C2H4O2N2 (space group P21/c, #14); HSE06; calculated smallest direct gap: 4.82 eV; calculated energy gap including spin-orbit interaction: 4.82 eV